formula	system	theory	remark	highest harmonic eigenfrequency of the guest with the glass immobilised [cm^-1]	2nd highest harmonic frequency of the guest (host atoms fixed) [cm^-1]	3rd highest harmonic eigenfrequency of the guest with the glass immobilised [cm^-1]	4th largest harmonic wavenumber of the guest species with the host immobilized [cm^-1]	5th largest harmonic wavenumber of the guest species with the host immobilized [cm^-1]	6th largest harmonic wavenumber of the guest species with the host immobilized [cm^-1]
Na₂Si₂O₅ with an amorphous structure	one H2O molecule, at one cell's bottleneck, in a ring of 1 Na, 5 Si and 6 O atoms, centred 2.21 Å from the nearest atom of the undisturbed glass, closest contact H to O 1.58 Å, at the transition state	r2SCAN+rVV10	a learned potential made the glass; for the intact gas, which may also react with the glass; a lower path may be missing	3610	3480	1640	760	710	640
Zr₂Al₂O₇ with an amorphous structure	one N2 molecule, guest stationary in the most stable position of one cell, its centre 1.53 Å from the nearest atom of the empty glass, nearest guest–host pair N–O at 2.24 Å	r2SCAN+rVV10	a learned potential made the glass; bonds of the glass change; for the intact gas, which may also react with the glass	2440	400	290	270	250	210
GeS₂ with an amorphous structure	one CO2 molecule, guest stationary in the most stable position of one cell, its centre 2.67 Å from the nearest atom of the empty glass, nearest guest–host pair O–Ge at 2.52 Å	r2SCAN+rVV10	a learned potential made the glass	2400	1350	630	550	170	110